Relaxed structures from a DFT study of the etch step (*N)2SiF2 + HF(g) + H2O(g) → (*N)SiF3 + *NH + H2O(g) (HF breaking the Si-N back bond, with H2O as the proton's relay; once the site has reacted with 1 HF; the site also has a dative bond to *NH2) on β-Si3N4(0001) with 6.0 OH and 6.0 NH per nm²

They can include metastable forms, forms that only their symmetry keeps from distorting, and reference structures, such as a clean host or a free molecule. Many lattices were held, and may come from another functional. Learned potentials proposed many of the starting structures, and made any amorphous part.

A slab (3 F, 39 H, 60 N, 9 O and 45 Si atoms), relaxed in r2SCAN+rVV10 with the first 60 atoms held:
156
Lattice="13.1581 0 0 -6.5791 11.3953 0 0 0 27.5" pbc="T T F"
H 10.907 0.976 6
H 6.859 1.361 6
H 1.971 1.461 6
H 4.328 4.775 6
H 0.28 5.159 6
H 8.55 5.26 6
H -2.251 8.573 6
H 6.859 8.958 6
H 1.971 9.058 6
H 4.546 1.866 6.36
H -0.657 2.727 6.36
H 9.269 3.005 6.359
H -2.033 5.664 6.36
H 5.922 6.525 6.36
H 2.689 6.803 6.359
H 4.546 9.463 6.36
H -0.657 10.323 6.36
H -3.89 10.602 6.359
N 8.772 0 7.197
Si 10.487 0.212 7.197
Si 7.731 1.379 7.197
Si 1.52 2.207 7.197
N -0.203 2.392 7.197
N 4.609 2.426 7.197
N 8.752 2.779 7.197
N 2.193 3.798 7.197
Si 3.908 4.011 7.197
Si 1.152 5.177 7.197
Si 8.099 6.006 7.197
N -1.97 6.225 7.197
N 6.376 6.191 7.197
N 2.173 6.577 7.197
N -4.386 7.597 7.197
Si -2.672 7.809 7.197
Si 7.731 8.975 7.197
Si 1.52 9.804 7.197
N -0.203 9.989 7.197
N 4.609 10.023 7.197
N -4.406 10.375 7.197
N 4.386 0 8.649
N 10.985 1.02 8.649
N 1.97 1.372 8.649
N 6.783 1.406 8.649
Si 5.059 1.591 8.649
Si -1.152 2.42 8.649
Si 9.251 3.586 8.649
N -2.193 3.799 8.649
N 4.406 4.818 8.649
N 0.203 5.205 8.649
N 8.549 5.171 8.649
Si -1.52 5.389 8.649
Si 5.427 6.218 8.649
Si 2.672 7.384 8.649
N 4.386 7.597 8.649
N -2.173 8.617 8.649
N 1.97 8.969 8.649
N 6.782 9.003 8.649
Si 5.059 9.188 8.649
Si -1.152 10.017 8.649
Si -3.908 11.183 8.649
N 8.754 0.014 10.101
Si 10.471 0.208 10.091
Si 7.734 1.411 10.101
N -0.222 2.395 10.111
N 4.602 2.416 10.09
N 8.761 2.811 10.107
Si 3.899 4.006 10.107
Si 1.159 5.187 10.113
Si 8.089 5.997 10.095
N -1.949 6.21 10.106
N 6.362 6.18 10.096
N 2.18 6.595 10.101
N 8.78 7.576 10.104
Si -2.667 7.793 10.092
Si 7.735 8.945 10.088
Si 1.504 9.822 10.085
N -0.216 9.99 10.088
N 4.619 10.026 10.098
N -4.348 10.309 10.062
Si 1.518 2.171 10.156
N 2.182 3.786 10.167
N 10.857 1.076 11.533
N 1.969 1.271 11.542
N 6.782 1.472 11.546
Si -1.207 2.396 11.526
N 8.576 5.203 11.542
Si 2.67 7.452 11.539
N -2.171 8.609 11.54
N 6.787 8.921 11.525
N 1.933 9.007 11.538
Si -3.83 11.164 11.453
Si 5.061 1.606 11.554
Si 9.248 3.617 11.577
N 4.379 4.831 11.56
N 0.232 5.255 11.586
Si -1.495 5.405 11.58
Si 5.421 6.228 11.56
N 4.382 7.615 11.633
Si 5.075 9.202 11.569
Si -1.135 9.991 11.553
N -2.15 11.383 11.643
N -2.175 3.811 11.7
F 13.077 0.007 12.077
H 0.714 3.048 12.766
N -0.04 2.349 12.906
N 6.445 6.204 12.914
N 4.48 10.053 12.94
N -4.532 10.474 12.949
Si 10.412 0.242 12.991
Si 1.007 0.78 13.043
Si 7.69 1.405 13.025
N 4.497 2.439 12.95
N 8.728 2.774 12.99
Si 3.912 4.051 13.022
Si 8.125 6.052 12.995
N -2.009 6.272 12.983
N 2.175 6.666 12.98
Si -2.682 7.853 13.015
Si 7.679 8.94 12.999
Si 1.532 9.842 13.014
N -0.173 10.009 12.973
N 8.719 0.041 13.136
Si 1.144 5.316 13.07
N -4.372 7.646 13.108
N 2.203 3.997 13.312
H 3.832 1.835 13.433
H -2.506 5.654 13.63
H 2.971 6.539 13.605
H 4.077 9.429 13.636
H -0.477 10.749 13.61
H 9.487 2.694 13.667
H -3.826 10.446 13.689
H -0.519 2.617 13.766
H 5.959 6.283 13.801
F 2.154 1.384 14.127
H 5.888 1.93 14.153
H 2.027 3.518 14.191
H -0.625 5.822 14.25
H 1.878 8.088 14.249
H -1.333 9.062 14.235
O 10.895 1.159 14.264
O 6.674 1.362 14.3
H 8.417 4.315 14.28
O 4.527 4.873 14.312
O 8.654 5.257 14.322
O -2.252 8.748 14.308
O 6.772 8.928 14.34
O 2.042 9.043 14.343
F 0.169 0.272 14.431
O 0.161 5.259 14.367
H 6.277 9.745 14.483
H 11.741 0.858 14.636
H 4.232 4.456 15.138
H 2.922 2.151 15.766
O 3.367 2.939 16.106
H 3.432 2.818 17.058

A slab (3 F, 39 H, 60 N, 9 O and 45 Si atoms), relaxed in r2SCAN+rVV10 with the first 60 atoms held:
156
Lattice="13.1581 0 0 -6.5791 11.3953 0 0 0 27.5" pbc="T T F"
H 10.907 0.976 6
H 6.859 1.361 6
H 1.971 1.461 6
H 4.328 4.775 6
H 0.28 5.159 6
H 8.55 5.26 6
H -2.251 8.573 6
H 6.859 8.958 6
H 1.971 9.058 6
H 4.546 1.866 6.36
H -0.657 2.727 6.36
H 9.269 3.005 6.359
H -2.033 5.664 6.36
H 5.922 6.525 6.36
H 2.689 6.803 6.359
H 4.546 9.463 6.36
H -0.657 10.323 6.36
H -3.89 10.602 6.359
N 8.772 0 7.197
Si 10.487 0.212 7.197
Si 7.731 1.379 7.197
Si 1.52 2.207 7.197
N -0.203 2.392 7.197
N 4.609 2.426 7.197
N 8.752 2.779 7.197
N 2.193 3.798 7.197
Si 3.908 4.011 7.197
Si 1.152 5.177 7.197
Si 8.099 6.006 7.197
N -1.97 6.225 7.197
N 6.376 6.191 7.197
N 2.173 6.577 7.197
N -4.386 7.597 7.197
Si -2.672 7.809 7.197
Si 7.731 8.975 7.197
Si 1.52 9.804 7.197
N -0.203 9.989 7.197
N 4.609 10.023 7.197
N -4.406 10.375 7.197
N 4.386 0 8.649
N 10.985 1.02 8.649
N 1.97 1.372 8.649
N 6.783 1.406 8.649
Si 5.059 1.591 8.649
Si -1.152 2.42 8.649
Si 9.251 3.586 8.649
N -2.193 3.799 8.649
N 4.406 4.818 8.649
N 0.203 5.205 8.649
N 8.549 5.171 8.649
Si -1.52 5.389 8.649
Si 5.427 6.218 8.649
Si 2.672 7.384 8.649
N 4.386 7.597 8.649
N -2.173 8.617 8.649
N 1.97 8.969 8.649
N 6.782 9.003 8.649
Si 5.059 9.188 8.649
Si -1.152 10.017 8.649
Si -3.908 11.183 8.649
Si 10.504 0.187 10.099
Si 7.746 1.378 10.09
Si 1.515 2.19 10.134
N -0.221 2.402 10.107
N 4.62 2.422 10.092
N 8.762 2.784 10.09
N 2.184 3.786 10.13
Si 3.902 4.002 10.099
Si 1.158 5.178 10.092
Si 8.079 6.012 10.095
N -1.963 6.218 10.087
N 6.35 6.178 10.106
N 2.176 6.583 10.093
N -4.385 7.597 10.111
Si -2.668 7.804 10.098
Si 7.741 8.985 10.101
Si 1.503 9.798 10.1
N -0.217 9.998 10.097
N 4.63 10.005 10.109
N -4.385 10.379 10.09
N 2.207 11.387 10.127
N 6.812 1.412 11.536
Si 5.095 1.604 11.549
Si -1.221 2.445 11.505
Si 9.211 3.617 11.545
N 0.202 5.193 11.54
N 8.536 5.188 11.536
Si -1.521 5.406 11.545
N -2.143 8.584 11.546
N 1.931 8.954 11.55
N 4.402 0.021 11.636
N 11.005 1.003 11.568
N 1.92 1.343 11.592
N 10.929 3.822 11.62
N 4.338 4.81 11.558
Si 5.402 6.182 11.576
Si 2.67 7.39 11.554
N 6.811 8.995 11.553
Si 5.1 9.167 11.574
Si -1.168 10.009 11.561
Si -3.895 11.177 11.559
N 4.382 7.59 11.653
N 4.643 2.488 12.948
N 8.751 2.723 12.941
N 6.418 6.158 12.936
N 2.186 6.489 12.948
N -4.303 10.231 12.896
Si 10.45 0.19 12.996
Si 7.727 1.35 13.003
N -0.287 2.587 13.025
Si 3.833 3.992 13.012
Si 1.161 5.121 12.987
Si 8.098 6.002 13.016
N -2.013 6.241 12.965
Si -2.698 7.836 13.024
Si 7.755 8.943 13.025
Si 1.525 9.791 13.015
N -0.173 10.015 12.969
N 4.566 10.041 12.954
N 8.774 7.564 13.143
N 2.181 11.376 13.147
Si 1.484 1.953 13.177
N 2.104 3.688 13.2
H -0.429 3.524 13.413
H 4.216 1.844 13.612
H 9.501 2.694 13.628
H -2.527 5.623 13.597
H 2.964 6.4 13.606
H -0.484 10.719 13.64
H -0.802 1.985 13.69
H 4.257 9.411 13.691
F 0.631 0.66 13.843
H 5.918 6.257 13.813
H -3.856 10.504 13.765
H -0.609 5.795 14.096
H 1.861 8.007 14.238
H -1.283 8.961 14.25
O 10.937 1.131 14.274
O 6.774 1.324 14.329
F 2.639 1.534 14.297
H 6.074 1.997 14.281
H 8.355 4.236 14.285
O 4.286 4.954 14.256
O 0.131 5.169 14.276
O 8.629 5.165 14.319
O 2.037 8.959 14.324
O -2.188 8.625 14.352
O 6.833 9.015 14.365
H 6.408 9.878 14.454
H 10.712 0.811 15.153
H 1.857 3.62 15.211
H 4.27 4.615 15.179
O 1.696 3.696 16.175
H 1.086 4.443 16.23
H 3.084 3.917 16.644
F 4.057 4.062 16.717

A slab (3 F, 39 H, 60 N, 9 O and 45 Si atoms), relaxed in r2SCAN+rVV10 with the first 60 atoms held:
156
Lattice="13.1581 0 0 -6.5791 11.3953 0 0 0 27.5" pbc="T T F"
H 10.907 0.976 6
H 6.859 1.361 6
H 1.971 1.461 6
H 4.328 4.775 6
H 0.28 5.159 6
H 8.55 5.26 6
H -2.251 8.573 6
H 6.859 8.958 6
H 1.971 9.058 6
H 4.546 1.866 6.36
H -0.657 2.727 6.36
H 9.269 3.005 6.359
H -2.033 5.664 6.36
H 5.922 6.525 6.36
H 2.689 6.803 6.359
H 4.546 9.463 6.36
H -0.657 10.323 6.36
H -3.89 10.602 6.359
N 8.772 0 7.197
Si 10.487 0.212 7.197
Si 7.731 1.379 7.197
Si 1.52 2.207 7.197
N -0.203 2.392 7.197
N 4.609 2.426 7.197
N 8.752 2.779 7.197
N 2.193 3.798 7.197
Si 3.908 4.011 7.197
Si 1.152 5.177 7.197
Si 8.099 6.006 7.197
N -1.97 6.225 7.197
N 6.376 6.191 7.197
N 2.173 6.577 7.197
N -4.386 7.597 7.197
Si -2.672 7.809 7.197
Si 7.731 8.975 7.197
Si 1.52 9.804 7.197
N -0.203 9.989 7.197
N 4.609 10.023 7.197
N -4.406 10.375 7.197
N 4.386 0 8.649
N 10.985 1.02 8.649
N 1.97 1.372 8.649
N 6.783 1.406 8.649
Si 5.059 1.591 8.649
Si -1.152 2.42 8.649
Si 9.251 3.586 8.649
N -2.193 3.799 8.649
N 4.406 4.818 8.649
N 0.203 5.205 8.649
N 8.549 5.171 8.649
Si -1.52 5.389 8.649
Si 5.427 6.218 8.649
Si 2.672 7.384 8.649
N 4.386 7.597 8.649
N -2.173 8.617 8.649
N 1.97 8.969 8.649
N 6.782 9.003 8.649
Si 5.059 9.188 8.649
Si -1.152 10.017 8.649
Si -3.908 11.183 8.649
Si 10.495 0.189 10.092
Si 7.75 1.375 10.087
Si 1.511 2.189 10.144
N -0.219 2.405 10.087
N 4.627 2.42 10.095
N 8.769 2.782 10.094
N 2.194 3.784 10.123
Si 3.909 3.999 10.094
Si 1.163 5.171 10.094
Si 8.082 6.013 10.096
N -1.954 6.215 10.099
N 6.357 6.197 10.097
N 2.175 6.582 10.095
N -4.383 7.599 10.12
Si -2.662 7.803 10.102
Si 7.745 8.994 10.097
Si 1.498 9.797 10.099
N -0.224 9.995 10.102
N 4.618 10.003 10.101
N -4.393 10.398 10.107
N 2.203 11.382 10.112
N 6.826 1.392 11.535
Si -1.203 2.425 11.489
N 4.38 4.827 11.53
N 8.509 5.17 11.545
N 1.932 8.956 11.547
N 6.791 8.997 11.542
N 11.007 0.988 11.552
N 1.894 1.371 11.623
Si 5.113 1.61 11.555
Si 9.228 3.605 11.554
N 10.949 3.81 11.636
N 0.224 5.171 11.552
Si -1.496 5.394 11.559
Si 5.407 6.206 11.556
Si 2.655 7.385 11.561
N -2.164 8.599 11.552
Si 5.077 9.169 11.557
Si -1.177 10.021 11.567
Si -3.92 11.22 11.588
N 4.39 0.03 11.658
N 4.374 7.594 11.661
N -0.212 2.439 12.946
N 4.757 2.557 12.94
N -4.421 10.297 12.936
Si 10.47 0.198 13.006
Si 7.746 1.338 13.002
N 8.768 2.716 12.956
Si 3.911 4.034 13.003
Si 1.18 5.104 13.014
Si 8.107 6.003 13.016
N -2.009 6.246 12.962
N 6.406 6.212 12.961
N 2.173 6.499 12.964
Si -2.693 7.829 13.022
Si 7.737 8.937 12.998
Si 1.521 9.794 13.011
N -0.176 10.015 12.973
N 4.571 10.016 12.979
N 8.768 7.577 13.149
N 2.2 11.367 13.122
N 2.216 3.739 13.181
Si 1.633 2.105 13.266
H -0.399 3.298 13.487
H -0.696 1.764 13.574
H 4.378 1.926 13.643
H 9.529 2.655 13.632
H -2.475 5.627 13.628
H 2.942 6.426 13.633
H 6.09 6.905 13.639
H 4.048 9.396 13.603
H -0.482 10.717 13.649
H -3.823 10.437 13.743
F 2.874 1.194 13.916
H 5.957 9.508 14.12
O 11.015 1.113 14.241
H -0.557 5.701 14.215
O 6.807 1.29 14.337
H 6.158 2.008 14.348
H 8.426 4.22 14.252
O 4.318 4.928 14.313
O 0.156 5.042 14.287
H 5.247 5.204 14.282
O 8.629 5.167 14.317
H 1.854 8.024 14.272
O -2.236 8.661 14.344
H -1.321 8.978 14.285
O 2.063 8.971 14.312
O 6.744 8.952 14.312
F 0.979 1.864 14.811
H 11.103 0.684 15.14
H -5.834 10.2 15.679
H 0.987 0.349 15.782
O -5.928 10.969 16.271
H 5.855 11.153 16.421
F 4.845 11.28 16.417

A slab (3 F, 39 H, 60 N, 9 O and 45 Si atoms), relaxed in r2SCAN+rVV10 with the first 60 atoms held:
156
Lattice="13.1581 0 0 -6.5791 11.3953 0 0 0 27.5" pbc="T T F"
H 10.907 0.976 6
H 6.859 1.361 6
H 1.971 1.461 6
H 4.328 4.775 6
H 0.28 5.159 6
H 8.55 5.26 6
H -2.251 8.573 6
H 6.859 8.958 6
H 1.971 9.058 6
H 4.546 1.866 6.36
H -0.657 2.727 6.36
H 9.269 3.005 6.359
H -2.033 5.664 6.36
H 5.922 6.525 6.36
H 2.689 6.803 6.359
H 4.546 9.463 6.36
H -0.657 10.323 6.36
H -3.89 10.602 6.359
N 8.772 0 7.197
Si 10.487 0.212 7.197
Si 7.731 1.379 7.197
Si 1.52 2.207 7.197
N -0.203 2.392 7.197
N 4.609 2.426 7.197
N 8.752 2.779 7.197
N 2.193 3.798 7.197
Si 3.908 4.011 7.197
Si 1.152 5.177 7.197
Si 8.099 6.006 7.197
N -1.97 6.225 7.197
N 6.376 6.191 7.197
N 2.173 6.577 7.197
N -4.386 7.597 7.197
Si -2.672 7.809 7.197
Si 7.731 8.975 7.197
Si 1.52 9.804 7.197
N -0.203 9.989 7.197
N 4.609 10.023 7.197
N -4.406 10.375 7.197
N 4.386 0 8.649
N 10.985 1.02 8.649
N 1.97 1.372 8.649
N 6.783 1.406 8.649
Si 5.059 1.591 8.649
Si -1.152 2.42 8.649
Si 9.251 3.586 8.649
N -2.193 3.799 8.649
N 4.406 4.818 8.649
N 0.203 5.205 8.649
N 8.549 5.171 8.649
Si -1.52 5.389 8.649
Si 5.427 6.218 8.649
Si 2.672 7.384 8.649
N 4.386 7.597 8.649
N -2.173 8.617 8.649
N 1.97 8.969 8.649
N 6.782 9.003 8.649
Si 5.059 9.188 8.649
Si -1.152 10.017 8.649
Si -3.908 11.183 8.649
Si 10.492 0.19 10.091
Si 7.747 1.374 10.088
Si 1.513 2.192 10.143
N -0.218 2.406 10.087
N 4.623 2.417 10.095
N 8.766 2.782 10.092
N 2.194 3.787 10.12
Si 3.909 3.998 10.092
Si 1.166 5.175 10.094
Si 8.084 6.013 10.091
N -1.953 6.214 10.1
N 6.361 6.197 10.093
N 2.179 6.586 10.098
N -4.38 7.598 10.12
Si -2.66 7.802 10.101
Si 7.745 8.99 10.098
Si 1.498 9.797 10.101
N -0.225 9.995 10.102
N 4.626 10.007 10.104
N -4.4 10.399 10.111
N 2.2 11.382 10.11
N 10.983 1.006 11.542
N 6.818 1.395 11.533
Si -1.205 2.421 11.486
N 4.386 4.826 11.525
N 8.515 5.166 11.537
Si 5.407 6.21 11.546
N 1.934 8.96 11.55
N 6.795 8.969 11.548
N 1.897 1.38 11.625
Si 5.104 1.605 11.555
Si 9.23 3.599 11.551
N 10.951 3.81 11.639
N 0.227 5.175 11.552
Si -1.492 5.392 11.558
Si 2.662 7.394 11.565
N -2.162 8.598 11.553
Si 5.08 9.183 11.569
Si -1.174 10.022 11.57
Si -3.93 11.223 11.591
N 4.382 0.025 11.664
N 4.382 7.6 11.663
N -0.213 2.425 12.949
N 4.738 2.548 12.94
N 4.608 10.072 12.946
N -4.449 10.302 12.943
Si 10.461 0.208 13
Si 7.737 1.343 13.003
N 8.756 2.726 12.957
Si 3.912 4.038 12.997
Si 1.183 5.117 13.013
Si 8.114 5.994 13.002
N -2.001 6.241 12.964
N 6.412 6.203 12.95
N 2.178 6.507 12.964
Si -2.679 7.823 13.02
Si 7.743 8.924 12.987
Si 1.533 9.796 13.021
N -0.171 10.016 12.971
N 8.782 7.565 13.144
N 2.192 11.377 13.125
N 2.22 3.754 13.168
Si 1.631 2.129 13.269
H -0.405 3.283 13.49
H -0.696 1.749 13.577
H 4.351 1.919 13.64
H 9.528 2.643 13.621
H -2.469 5.621 13.627
H 2.941 6.445 13.641
H 6.068 6.894 13.615
H -0.477 10.719 13.646
H 4.457 9.493 13.767
H -3.86 10.454 13.756
F 2.833 1.183 13.927
O 10.977 1.154 14.23
H 8.432 4.216 14.243
H -0.555 5.704 14.21
O 6.794 1.303 14.335
H 6.134 2.013 14.328
O 4.335 4.924 14.308
O 0.16 5.048 14.287
H 5.268 5.185 14.261
O 8.618 5.168 14.318
H 1.83 8.034 14.295
O -2.233 8.655 14.346
H -1.323 8.99 14.282
O 2.038 8.98 14.336
O 6.778 8.886 14.351
F 0.999 2.002 14.844
H 7.198 8.363 15.047
H 10.936 0.795 15.16
H 6.868 10.457 15.337
H 0.703 0.523 15.71
O -6.257 11.095 16.074
H 5.561 11.341 16.433
F 11.153 0.134 16.546

A slab (3 F, 39 H, 60 N, 9 O and 45 Si atoms), relaxed in r2SCAN+rVV10 with the first 60 atoms held:
156
Lattice="13.1581 0 0 -6.5791 11.3953 0 0 0 27.5" pbc="T T F"
H 10.907 0.976 6
H 6.859 1.361 6
H 1.971 1.461 6
H 4.328 4.775 6
H 0.28 5.159 6
H 8.55 5.26 6
H -2.251 8.573 6
H 6.859 8.958 6
H 1.971 9.058 6
H 4.546 1.866 6.36
H -0.657 2.727 6.36
H 9.269 3.005 6.359
H -2.033 5.664 6.36
H 5.922 6.525 6.36
H 2.689 6.803 6.359
H 4.546 9.463 6.36
H -0.657 10.323 6.36
H -3.89 10.602 6.359
N 8.772 0 7.197
Si 10.487 0.212 7.197
Si 7.731 1.379 7.197
Si 1.52 2.207 7.197
N -0.203 2.392 7.197
N 4.609 2.426 7.197
N 8.752 2.779 7.197
N 2.193 3.798 7.197
Si 3.908 4.011 7.197
Si 1.152 5.177 7.197
Si 8.099 6.006 7.197
N -1.97 6.225 7.197
N 6.376 6.191 7.197
N 2.173 6.577 7.197
N -4.386 7.597 7.197
Si -2.672 7.809 7.197
Si 7.731 8.975 7.197
Si 1.52 9.804 7.197
N -0.203 9.989 7.197
N 4.609 10.023 7.197
N -4.406 10.375 7.197
N 4.386 0 8.649
N 10.985 1.02 8.649
N 1.97 1.372 8.649
N 6.783 1.406 8.649
Si 5.059 1.591 8.649
Si -1.152 2.42 8.649
Si 9.251 3.586 8.649
N -2.193 3.799 8.649
N 4.406 4.818 8.649
N 0.203 5.205 8.649
N 8.549 5.171 8.649
Si -1.52 5.389 8.649
Si 5.427 6.218 8.649
Si 2.672 7.384 8.649
N 4.386 7.597 8.649
N -2.173 8.617 8.649
N 1.97 8.969 8.649
N 6.782 9.003 8.649
Si 5.059 9.188 8.649
Si -1.152 10.017 8.649
Si -3.908 11.183 8.649
Si 10.492 0.19 10.09
Si 7.747 1.375 10.088
Si 1.513 2.19 10.143
N -0.218 2.406 10.085
N 4.622 2.417 10.095
N 8.767 2.782 10.093
N 2.194 3.785 10.123
Si 3.909 3.999 10.093
Si 1.166 5.174 10.094
Si 8.083 6.013 10.093
N -1.952 6.216 10.099
N 6.359 6.196 10.094
N 2.179 6.585 10.098
N -4.38 7.597 10.117
Si -2.661 7.802 10.101
Si 7.745 8.989 10.098
Si 1.497 9.796 10.101
N -0.225 9.997 10.102
N 4.626 10.009 10.102
N -4.398 10.398 10.111
N 2.2 11.382 10.111
N 10.983 1.009 11.544
N 6.818 1.396 11.534
Si -1.208 2.429 11.48
N 4.383 4.827 11.528
N 8.514 5.167 11.539
N 1.933 8.958 11.55
N 6.796 8.971 11.545
N 1.893 1.374 11.625
Si 5.103 1.606 11.555
Si 9.229 3.603 11.551
N 10.949 3.815 11.635
N 0.227 5.174 11.552
Si -1.492 5.396 11.558
Si 5.409 6.209 11.552
Si 2.663 7.392 11.565
N -2.161 8.599 11.551
Si 5.083 9.18 11.564
Si -1.175 10.022 11.569
Si -3.931 11.217 11.595
N 4.381 0.025 11.665
N 4.382 7.6 11.664
N -0.216 2.441 12.94
N 4.742 2.551 12.94
N 4.594 10.067 12.94
N -4.451 10.299 12.949
Si 10.455 0.204 12.994
Si 7.736 1.344 13.003
N 8.762 2.72 12.954
Si 3.911 4.037 13
Si 1.183 5.114 13.014
Si 8.113 5.997 13.007
N -1.998 6.243 12.966
N 6.411 6.201 12.956
N 2.179 6.504 12.965
Si -2.68 7.825 13.02
Si 7.736 8.917 12.995
Si 1.531 9.796 13.017
N -0.171 10.017 12.97
N 8.785 7.566 13.136
N 2.189 11.378 13.123
N 2.217 3.747 13.177
Si 1.631 2.118 13.265
H -0.402 3.301 13.48
H -0.709 1.767 13.555
H 4.354 1.921 13.639
H 9.509 2.677 13.646
H -2.473 5.624 13.625
H 2.944 6.437 13.639
H 6.09 6.905 13.621
H -0.479 10.717 13.647
H 4.392 9.464 13.733
H -3.857 10.445 13.759
F 2.847 1.192 13.926
H -0.56 5.702 14.204
O 10.979 1.108 14.266
O 6.796 1.309 14.338
H 6.133 2.016 14.325
H 8.408 4.226 14.267
O 4.327 4.925 14.311
O 0.157 5.046 14.286
H 5.255 5.205 14.264
O 8.63 5.169 14.317
H 1.842 8.035 14.291
O -2.231 8.66 14.341
O 6.714 8.87 14.292
H -1.319 8.987 14.278
O 2.044 8.982 14.333
F 0.977 1.934 14.829
H 11.404 0.631 15.011
H 6.358 10.549 14.973
H 7.111 8.639 15.156
H 0.3 0.498 15.572
O 6.257 11.156 15.739
H 6.902 9.994 16.68
F 7.295 9.14 16.879

A slab (3 F, 39 H, 60 N, 9 O and 45 Si atoms), relaxed in r2SCAN+rVV10 with the first 60 atoms held:
156
Lattice="13.1581 0 0 -6.5791 11.3953 0 0 0 27.5" pbc="T T F"
H 10.907 0.976 6
H 6.859 1.361 6
H 1.971 1.461 6
H 4.328 4.775 6
H 0.28 5.159 6
H 8.55 5.26 6
H -2.251 8.573 6
H 6.859 8.958 6
H 1.971 9.058 6
H 4.546 1.866 6.36
H -0.657 2.727 6.36
H 9.269 3.005 6.359
H -2.033 5.664 6.36
H 5.922 6.525 6.36
H 2.689 6.803 6.359
H 4.546 9.463 6.36
H -0.657 10.323 6.36
H -3.89 10.602 6.359
N 8.772 0 7.197
Si 10.487 0.212 7.197
Si 7.731 1.379 7.197
Si 1.52 2.207 7.197
N -0.203 2.392 7.197
N 4.609 2.426 7.197
N 8.752 2.779 7.197
N 2.193 3.798 7.197
Si 3.908 4.011 7.197
Si 1.152 5.177 7.197
Si 8.099 6.006 7.197
N -1.97 6.225 7.197
N 6.376 6.191 7.197
N 2.173 6.577 7.197
N -4.386 7.597 7.197
Si -2.672 7.809 7.197
Si 7.731 8.975 7.197
Si 1.52 9.804 7.197
N -0.203 9.989 7.197
N 4.609 10.023 7.197
N -4.406 10.375 7.197
N 4.386 0 8.649
N 10.985 1.02 8.649
N 1.97 1.372 8.649
N 6.783 1.406 8.649
Si 5.059 1.591 8.649
Si -1.152 2.42 8.649
Si 9.251 3.586 8.649
N -2.193 3.799 8.649
N 4.406 4.818 8.649
N 0.203 5.205 8.649
N 8.549 5.171 8.649
Si -1.52 5.389 8.649
Si 5.427 6.218 8.649
Si 2.672 7.384 8.649
N 4.386 7.597 8.649
N -2.173 8.617 8.649
N 1.97 8.969 8.649
N 6.782 9.003 8.649
Si 5.059 9.188 8.649
Si -1.152 10.017 8.649
Si -3.908 11.183 8.649
Si 10.489 0.187 10.09
Si 7.749 1.382 10.09
Si 1.519 2.191 10.14
N -0.213 2.399 10.083
N 4.628 2.417 10.097
N 8.773 2.785 10.098
N 2.2 3.786 10.116
Si 3.915 3.997 10.092
Si 1.164 5.167 10.095
Si 8.086 6.012 10.099
N -1.952 6.217 10.102
N 6.361 6.198 10.094
N 2.172 6.583 10.097
N -4.386 7.6 10.115
Si -2.666 7.806 10.101
Si 7.743 8.995 10.098
Si 1.495 9.799 10.097
N -0.226 9.995 10.103
N 4.611 10.001 10.099
N -4.403 10.405 10.108
N 2.198 11.385 10.113
N 6.824 1.4 11.54
Si -1.205 2.414 11.476
N 4.403 4.82 11.526
N 8.52 5.173 11.548
N -2.195 8.621 11.543
N 1.934 8.96 11.547
N 6.785 8.995 11.539
Si 5.073 9.161 11.548
N 11.004 0.98 11.553
N 1.912 1.39 11.623
Si 5.108 1.602 11.558
Si 9.239 3.61 11.561
N -2.196 3.806 11.637
N 0.227 5.152 11.558
Si -1.495 5.403 11.567
Si 5.42 6.208 11.554
Si 2.65 7.388 11.561
Si -1.186 10.018 11.566
Si -3.927 11.223 11.589
N 4.384 0.029 11.664
N 4.371 7.587 11.659
N -0.206 2.402 12.937
N -1.974 6.294 12.928
N -4.439 10.302 12.934
Si 10.468 0.183 13.005
Si 7.748 1.343 13.006
N 4.728 2.53 12.952
N 8.777 2.712 12.954
Si 3.933 4.037 12.994
Si 1.181 5.113 13.002
Si 8.126 6.003 13.028
N 6.417 6.214 12.956
N 2.161 6.514 12.975
Si -2.694 7.834 13.02
Si 7.728 8.936 13.002
Si 1.514 9.798 13.009
N -0.179 10.012 12.965
N 4.56 9.999 12.974
N 2.241 3.768 13.142
N 8.766 7.585 13.149
N 2.2 11.37 13.125
Si 1.636 2.155 13.255
H -0.694 1.718 13.55
H -0.423 3.26 13.465
H 4.332 1.901 13.647
H 2.944 6.425 13.627
H 6.106 6.914 13.631
H 4.013 9.375 13.575
H 9.499 2.715 13.672
H -3.843 10.436 13.743
H -0.501 10.689 13.657
H -1.915 5.784 13.803
F 2.762 1.176 13.966
H 5.915 9.476 14.056
O 11.04 1.046 14.276
O 6.807 1.303 14.339
H 6.138 2.004 14.325
H 8.348 4.242 14.323
O 4.333 4.929 14.307
O 0.127 4.996 14.269
H 5.258 5.223 14.268
H 1.842 8.027 14.256
H -1.321 8.922 14.338
O 2.058 8.973 14.311
O 6.715 8.956 14.301
O 8.592 5.177 14.351
O -2.254 8.666 14.35
F 1.015 2.207 14.875
H 11.553 0.57 14.971
H 0.489 4.528 15.034
H 0.484 0.688 15.622
H 6.8 10.531 15.619
O 6.411 11.391 15.851
H 12.442 0.404 17.385
F 12.075 0.807 18.153
